{"compound": "Yb-doped wurtzite AlN with Yb on 25% of cation sites", "system": "stress-free, one quasi-random Al36Yb12N48 cell, uniform polarization reversal through the layered hexagonal structure", "method": "HSE06 on r2SCAN+rVV10 geometries", "remark": "not checked against measurements", "polarisation switching barrier [meV per formula unit]": 205.1}